| compound | space group | method | result |
|---|---|---|---|
| NaScPuBr$_6$ (sodium scandium plutonium bromide) | No. 163 | r²SCAN+U | electric field gradient V$_{zz}$ at Na -0.054 ×10²¹ V/m²; Na-site field-gradient asymmetry parameter 0.98; modulus of the sodium nuclear quadrupole coupling e²Qq/h 0.136 MHz; highest ν$_{NQR}$(Na) 0.078 MHz; electric field gradient V$_{zz}$ at Sc 1.53 ×10²¹ V/m²; Sc-site field-gradient asymmetry parameter 0.50 |
| Sn2(BF4)F3 | Pnma | r²SCAN+rVV10 | electric field gradient V$_{zz}$ at B -0.072 ×10²¹ V/m²; B-site field-gradient asymmetry parameter 0.38; modulus of the boron nuclear quadrupole coupling e²Qq/h 0.071 MHz; highest ν$_{NQR}$(B) 0.036 MHz |
| Ca-Y-Al compound CaY$_2$Al | No. 123 | DFT (r2SCAN) | electric field gradient V$_{zz}$ at Ca -1.53 ×10²¹ V/m²; Ca-site field-gradient asymmetry parameter 0.00; modulus of the calcium nuclear quadrupole coupling e²Qq/h 1.50 MHz; highest ν$_{NQR}$(Ca) 0.322 MHz; electric field gradient V$_{zz}$ at Y -2.35 ×10²¹ V/m²; Y-site field-gradient asymmetry parameter 0.00 |
| Cu(SO$_4$)$_2$ | No. 12 | r²SCAN+rVV10 | electric field gradient V$_{zz}$ at Cu -11.1 ×10²¹ V/m²; Cu-site field-gradient asymmetry parameter 0.06; modulus of the copper nuclear quadrupole coupling e²Qq/h 59.0 MHz; highest ν$_{NQR}$(Cu) 29.5 MHz; electric field gradient V$_{zz}$ at S -4.06 ×10²¹ V/m²; S-site field-gradient asymmetry parameter 0.66 |
| Mg3Ga2Br8 | C2/m | r²SCAN+rVV10 | electric field gradient V$_{zz}$ at Ga -1.48 ×10²¹ V/m²; Ga-site field-gradient asymmetry parameter 0.04; modulus of the gallium nuclear quadrupole coupling e²Qq/h 6.14 MHz; highest ν$_{NQR}$(Ga) 3.07 MHz |
| SrRu3O12 | R3c | DFT (r2SCAN) | electric field gradient V$_{zz}$ at Sr -3.54 ×10²¹ V/m²; Sr-site field-gradient asymmetry parameter 0.00; modulus of the strontium nuclear quadrupole coupling e²Qq/h 26.1 MHz; highest ν$_{NQR}$(Sr) 4.35 MHz; electric field gradient V$_{zz}$ at Ru -9.90 ×10²¹ V/m²; Ru-site field-gradient asymmetry parameter 0.46 |
| C$_{22}$H$_{17}$N | No. 5 | r²SCAN+rVV10 | electric field gradient V$_{zz}$ at N -6.58 ×10²¹ V/m²; N-site field-gradient asymmetry parameter 0.07; modulus of the nitrogen nuclear quadrupole coupling e²Qq/h 3.25 MHz; highest ν$_{NQR}$(N) 2.50 MHz |
| Sc$_6$SeO$_{12}$ | No. 148 | DFT (r2SCAN) | electric field gradient V$_{zz}$ at Sc -6.51 ×10²¹ V/m²; Sc-site field-gradient asymmetry parameter 0.16; modulus of the scandium nuclear quadrupole coupling e²Qq/h 34.6 MHz; highest ν$_{NQR}$(Sc) 7.40 MHz; electric field gradient V$_{zz}$ at Se -0.182 ×10²¹ V/m²; Se-site field-gradient asymmetry parameter 0.00 |
| Rb$_3$K$_2$InBr$_6$ (rubidium potassium indium bromide) | No. 12 | r²SCAN+rVV10 | electric field gradient V$_{zz}$ at K 0.31 ×10²¹ V/m²; K-site field-gradient asymmetry parameter 0.08; modulus of the potassium nuclear quadrupole coupling e²Qq/h 0.449 MHz; highest ν$_{NQR}$(K) 0.225 MHz; electric field gradient V$_{zz}$ at In 0.52 ×10²¹ V/m²; In-site field-gradient asymmetry parameter 0.53 |
| TlVO2(TeO3) | Pna21 | DFT (r2SCAN) | electric field gradient V$_{zz}$ at Te -50.1 ×10²¹ V/m²; Te-site field-gradient asymmetry parameter 0.18 |
| KCu$_2$SnF$_8$ (potassium copper tin fluoride) | No. 2 | r²SCAN+U | electric field gradient V$_{zz}$ at K -2.78 ×10²¹ V/m²; K-site field-gradient asymmetry parameter 0.92; modulus of the potassium nuclear quadrupole coupling e²Qq/h 4.05 MHz; highest ν$_{NQR}$(K) 2.29 MHz; electric field gradient V$_{zz}$ at Cu -6.80 ×10²¹ V/m²; Cu-site field-gradient asymmetry parameter 0.98 |
| NpRu$_2$RhB$_2$ (neptunium ruthenium rhodium boride) | No. 65 | DFT (r2SCAN) | electric field gradient V$_{zz}$ at B 0.25 ×10²¹ V/m²; B-site field-gradient asymmetry parameter 0.67; modulus of the boron nuclear quadrupole coupling e²Qq/h 0.246 MHz; highest ν$_{NQR}$(B) 0.132 MHz |
| C$_{12}$H$_{12}$Br$_2$CdN$_2$ | No. 15 | r²SCAN+rVV10 | electric field gradient V$_{zz}$ at Br -14.5 ×10²¹ V/m²; Br-site field-gradient asymmetry parameter 0.66; modulus of the bromine nuclear quadrupole coupling e²Qq/h 108 MHz; highest ν$_{NQR}$(Br) 57.8 MHz |
| Y-Ni-Pt-Al compound Y$_2$NiPtAl$_4$ | No. 38 | DFT (r2SCAN) | electric field gradient V$_{zz}$ at Ni 2.79 ×10²¹ V/m²; Ni-site field-gradient asymmetry parameter 0.19; modulus of the nickel nuclear quadrupole coupling e²Qq/h 10.9 MHz; highest ν$_{NQR}$(Ni) 5.50 MHz |
| Zr$_3$Pd$_4$Bi$_2$Sb$_2$ (zirconium palladium bismuth antimonide) | No. 121 | DFT (r2SCAN) | electric field gradient V$_{zz}$ at Bi 18.1 ×10²¹ V/m²; Bi-site field-gradient asymmetry parameter 0.00; modulus of the bismuth nuclear quadrupole coupling e²Qq/h 184 MHz; highest ν$_{NQR}$(Bi) 30.7 MHz; electric field gradient V$_{zz}$ at Sb -8.48 ×10²¹ V/m²; Sb-site field-gradient asymmetry parameter 0.16 |
| Rb$_2$CdSiTe$_4$ | No. 121 | r²SCAN+rVV10 | electric field gradient V$_{zz}$ at Si -0.40 ×10²¹ V/m²; Si-site field-gradient asymmetry parameter 0.00; electric field gradient V$_{zz}$ at Te 45.5 ×10²¹ V/m²; Te-site field-gradient asymmetry parameter 0.64 |
| CaYAuTe3 | C2/m | r²SCAN+rVV10 | electric field gradient V$_{zz}$ at Ca -1.49 ×10²¹ V/m²; Ca-site field-gradient asymmetry parameter 0.57; modulus of the calcium nuclear quadrupole coupling e²Qq/h 1.47 MHz; highest ν$_{NQR}$(Ca) 0.305 MHz; electric field gradient V$_{zz}$ at Y 2.41 ×10²¹ V/m²; Y-site field-gradient asymmetry parameter 0.09 |
| NaMnPuCl$_6$ (sodium manganese plutonium chloride) | No. 163 | r²SCAN+U | electric field gradient V$_{zz}$ at Na -0.032 ×10²¹ V/m²; Na-site field-gradient asymmetry parameter 0.48; modulus of the sodium nuclear quadrupole coupling e²Qq/h 0.080 MHz; highest ν$_{NQR}$(Na) 0.041 MHz; electric field gradient V$_{zz}$ at Mn 0.13 ×10²¹ V/m²; Mn-site field-gradient asymmetry parameter 0.55 |
| UPdSb$_2$ (uranium palladium antimonide) | No. 129 | DFT (r2SCAN) | electric field gradient V$_{zz}$ at Pd 1.82 ×10²¹ V/m²; Pd-site field-gradient asymmetry parameter 0.15; modulus of the palladium nuclear quadrupole coupling e²Qq/h 29.1 MHz; highest ν$_{NQR}$(Pd) 8.69 MHz |
| BiVO$_3$ (bismuth vanadium oxide) | No. 14 | r²SCAN+U | electric field gradient V$_{zz}$ at Bi -15.2 ×10²¹ V/m²; Bi-site field-gradient asymmetry parameter 0.58; modulus of the bismuth nuclear quadrupole coupling e²Qq/h 155 MHz; highest ν$_{NQR}$(Bi) 25.2 MHz |
| Pd-Zn-In compound PdZn$_{11}$In | No. 12 | DFT (r2SCAN) | electric field gradient V$_{zz}$ at Pd 4.43 ×10²¹ V/m²; Pd-site field-gradient asymmetry parameter 0.45; modulus of the palladium nuclear quadrupole coupling e²Qq/h 70.6 MHz; highest ν$_{NQR}$(Pd) 20.4 MHz; electric field gradient V$_{zz}$ at In -6.17 ×10²¹ V/m²; In-site field-gradient asymmetry parameter 0.58 |
| Rb2CeCl8 | C2/m | r²SCAN+rVV10 | electric field gradient V$_{zz}$ at Rb -3.51 ×10²¹ V/m²; Rb-site field-gradient asymmetry parameter 0.59; modulus of the rubidium nuclear quadrupole coupling e²Qq/h 11.3 MHz; highest ν$_{NQR}$(Rb) 5.99 MHz; electric field gradient V$_{zz}$ at Ce 7.02 ×10²¹ V/m²; Ce-site field-gradient asymmetry parameter 0.52 |
| V-Ni-Ir compound V$_6$NiIr | No. 200 | DFT (r2SCAN) | electric field gradient V$_{zz}$ at V -2.76 ×10²¹ V/m²; V-site field-gradient asymmetry parameter 0.79; modulus of the vanadium nuclear quadrupole coupling e²Qq/h 3.48 MHz; highest ν$_{NQR}$(V) 0.695 MHz; electric field gradient V$_{zz}$ at Ni 0.00 ×10²¹ V/m²; electric field gradient V$_{zz}$ at Ir 0.00 ×10²¹ V/m² |
| hexagonal SrCoO$_3$ | - | r²SCAN+U | electric field gradient V$_{zz}$ at Sr 6.81 ×10²¹ V/m²; Sr-site field-gradient asymmetry parameter 0.16; modulus of the strontium nuclear quadrupole coupling e²Qq/h 50.2 MHz; highest ν$_{NQR}$(Sr) 8.35 MHz; electric field gradient V$_{zz}$ at Co -13.0 ×10²¹ V/m²; Co-site field-gradient asymmetry parameter 0.83 |